Calculated properties

Formula; Space group; Case; Method; Remark; Result
*Al(CH3)Cl2 → *Al(CH3)Cl + *Cl over Ru(0001); -; -; rev-vdW-DF2; "this method missed its lab check; a bond is so stretched that an adsorbate may be little more than its pieces; the path may not begin at the reactant's pose; no saddle, as the path falls straight to the products"; proposed-path barrier height above the adsorbed initial state 0.15 eV
a-In–Ga–Zn–O with cation ratio In:Ga:Zn = 5:1:3; -; "Zn atom (with a share of the trapped electrons; neighbours O at 1.95, 1.98 and 2.11 Å; nearest metal Ga at 2.38 Å; 1.71 Å from the defect) at an O vacancy (charge 0; the missing O was bonded to 2 In, 1 Ga and 1 Zn; nearest metals Ga at 1.7 Å, Zn at 1.7 Å, In at 2.5 Å, In at 3.0 Å and Ga at 3.5 Å)"; DFT-r2SCAN; "such values missed their lab check; a learned potential made the glass"; "QCC C_Q for Zn-67 19.7 MHz; quadrupole asymmetry parameter η 0.38"
InGaZnO4 (R3m) with Y on 6.25% of the Ga sites (7.7×10²⁰ cm⁻³); -; crystal with Ga and Zn in separate layers, periodic array of neutral dopants, at the undoped r2SCAN lattice, site symmetry 3m; DFT-r2SCAN; not checked against measurements; "avg. NN bond length at the Y atom 2.147 Å; shortest Y nearest-neighbor distance 2.119 Å; maximum Y–ligand bond length 2.200 Å; Y offset from the regular lattice position 0.05 Å; mean NN distance dNN of the replaced atom (undoped host) 1.932 Å"
Si(100)-(2×1), with one Cl on each dimer atom; -; SiCl4 adsorbed, 1.18 nm² cell; ωB97M-V//r²SCAN+rVV10; not checked against measurements; adsorption energy for molecular (undissociated) adsorption, negative if favourable -0.32 eV
bare Mo(110) versus amorphous Si3N4 with 4.3 NH2 and 4.3 NH per nm²; -; "initial uptake of tricarbonyl(cycloheptatriene)molybdenum after the inhibitor butanal (100 Pa; a layer with a one-molecule gap in each cell wherever it stays), precursor at 10 Pa"; transition-state theory on optB88-vdW//r²SCAN+rVV10 (no better than guessing on published processes); "r2SCAN+rVV10 missed its lab check on sticking probabilities; first steps on ideal surfaces, not a film's selectivity; one patch of a glass that a learned potential made; the slab has a lower form; this approach missed its lab check on selectivity; uptake on Mo(110) is rough"; "log10 of the relative uptake rate on Mo(110) versus Si3N4 at 150 °C -21.4; log10 of the relative uptake rate on Mo(110) versus Si3N4 at 250 °C -17.8; log10 of the relative uptake rate on Mo(110) versus Si3N4 at 350 °C -15.4"
ZB gallium(III) arsenide; -; H-As pair (H_i–As_Ga), charge -1, atom: As with 1 H at 1.57 Å and 4 As at 2.57 to 2.96 Å, part of the defect; HSE06 ΔSCF on r²SCAN geometries; "such values missed their lab check; one k-point can split like atoms by about 0.3 eV"; change in arsenic 3d binding energy from its perfect-crystal value 0.17 eV
extra H2O (molecular or dissociated to form two hydroxyls) in amorphous Ga2O3; -; at a site beside a void where it rests at charge 0 as two hydroxyls, with O bonded to Ga at 1.90 Å, Ga at 1.97 Å, and O bonded to Ga at 1.91 Å, Ga at 2.02 Å; DFT-r2SCAN; "a learned potential made the glass; not checked against measurements, and a related check on crystals missed; one site in one model"; energy of the dissociated state (two OH groups) relative to the molecular state -0.41 eV
gaseous HfCp2H⁻; -; triplet, anion of: bis(cyclopentadienyl)hydridohafnium; ωB97X-D3(BJ); "a ground state's spin is unsure; more diffuse functions might bind the anion more"; "shortest Hf–C bond length (central atom to ligand) 2.439 Å; longest Hf(center)–C(ligand) distance 2.511 Å; distance between the central Hf atom and a coordinating H atom 1.938 Å; ∠(Cp_cent–Hf–Cp_cent) 143 degrees; Cp(centroid)–Hf–H 109 degrees"
NH3 adsorbed on the clean Co(0001) surface; -; molecularly adsorbed at 1.19 per nm²; RPBE; the same calculation in r2SCAN+rVV10 missed its lab check; adsorption energy E_ads (negative = exothermic) -0.43 eV
zinc-blende InP; F-43m; B migration by the interstitial mechanism, path: the lowest for long-range travel, charge +1; DFT-PBEsol; "a rival form or path lies close; the same calculation in r2SCAN missed its lab check"; "minimum eigenvalue of ΔPij = Pij(saddle) − ⟨Pij(ground state)⟩, averaged over orientations, P being the elastic dipole tensor (positive for expansion) -4.6 eV; intermediate principal value of the saddle-point elastic dipole tensor relative to the orientation-averaged ground state (positive = expansive) -0.4 eV; highest principal value of the activation elastic dipole tensor (saddle point minus orientation-averaged ground state, positive for expansion) 1.0 eV"
gas-phase dissociation TaCpCl4 → TaCl4 + Cp; -; -; r²SCAN-D4//ωB97X-D3(BJ); not checked against measurements; dissociation energy at 0 K 2.74 eV
HfO2(-111) (monoclinic, hydroxylated, 2.3 terminal OH nm⁻² + 2.3 bridging OH nm⁻²); -; "C atom (in C5H5Ru; bonded to H, 2 C and Ru; one of 5 alike) of the adsorbed product of the step O-H* + RuCp2 → O-Ru(C5H5)* + CpH, areal coverage of 0.76 per square nanometer"; PBEsol ΔSCF on r²SCAN+rVV10 geometries; "its lab check passed, but had no case like this; the product may have lower forms"; binding energy Eb of the carbon 1s level with respect to the vacuum level of the surface without adsorbates (calibrated to one measured line) 290.06 eV